{"compound": "monoclinic Cd3PbS4", "space_group": "Cc", "method": "HSE", "heat of formation [eV/atom]": -0.62}
{"compound": "tetragonal Zn6CuMn", "space_group": "P4/mmm", "method": "GGA-PBEsol", "volume [Å³ per atom]": 13.2}
{"compound": "monoclinic ordered Hf0.5Zr0.5SnS4", "space_group": "P2/m", "system": "sheared by +6.75% between the [100] and [010] axes", "method": "rev-vdW-DF2", "strain-induced change in total energy [meV/atom]": 12.04, "shearing stress (τ) [GPa]": 2.501}
{"compound": "triclinic CH3N3O2Se", "space_group": "P-1", "system": "at p = 2 GPa", "method": "r2SCAN+D4", "volume [Å³ per atom]": 10.6}
{"compound": "tetragonal Cu2PtFe", "space_group": "I-4m2", "method": "LDA", "total magnetic moment per atom [Bohr magnetons per atom]": 0.80}
{"compound": "tetragonal Cu3Zr4", "space_group": "I4/mmm", "method": "GGA-PBEsol", "heat of formation [eV/atom]": -0.13}
{"compound": "tetragonal Bi2Sr5OSe", "space_group": "P4/mmm", "method": "r²SCAN", "compression modulus [GPa]": 41}
{"compound": "ZrSPo", "space_group": "Pnma", "system": "+2% uniaxial strain along [100]", "method": "LDA", "volume [Å³ per atom]": 26.2}